First-principles data

| Crystal | Space group | Case | Functional | Result |
|---|---|---|---|---|
| MnPd6Bi | P4/mmm | - | TASK | density of states within about 0.4 eV of the Fermi level 0.562 states/eV per atom; spin polarisation near the Fermi level -5.28 %; largest spin moment on one atom 4.361 μB |
| TaNi6Cu5 | P2/m | neutral copper antisite on the nickel site (next to 7 Cu, 4 Ni and 1 Ta), 24-atom host supercell | PBEsol | density of states within about 0.4 eV of the Fermi level 0.584 states/eV per atom |
| Ca2AgCu3Sn4 | C222 | zirconium atom occupying a calcium lattice site, substitution level 1/6 | HSE06 | density of states within about 0.4 eV of the Fermi level 0.302 states/eV per atom |
| TiNiSi4 | C2/m | neutral nickel antisite on the silicon site (next to 1 Ni, 3 Si and 3 Ti), 36-atom host supercell | PBEsol | density of states within about 0.4 eV of the Fermi level 0.380 states/eV per atom |
| Ba2IrPtGe | P4/nmm | - | PBEsol | density of states within about 0.4 eV of the Fermi level 0.390 states/eV per atom; shear modulus (Hill average) 20.24 GPa; Young's modulus (Hill average) 54.02 GPa; elastic constant C11 108.8 GPa; elastic constant C12 51.09 GPa; elastic constant C13 31.65 GPa |
| CoNiAl | I41md | germanium atom occupying an aluminum lattice site (next to 2 Al, 6 Co and 4 Ni), doped with 25% germanium | optB88-vdW | density of states within about 0.4 eV of the Fermi level 1.162 states/eV per atom; spin polarisation near the Fermi level -38.16 %; net spin moment of the cell 3.723 μB; largest spin moment on one atom 1.012 μB |
| Nb2PtGa3 | P63/mmc | - | MS0 | density of states within about 0.4 eV of the Fermi level 0.355 states/eV per atom |
| ordered ScTe0.5S0.5 | P63/mmc | - | r2SCAN+SOC | density of states within about 0.4 eV of the Fermi level 0.403 states/eV per atom |